crystal & space group & method & m$_h$* (ab plane) [m_e] & hole mass parallel to the c-axis [m_e] \\
\hline
NOBrF$_4$ & No. 108 & r2SCAN+rVV10 & 9.1 & 19 \\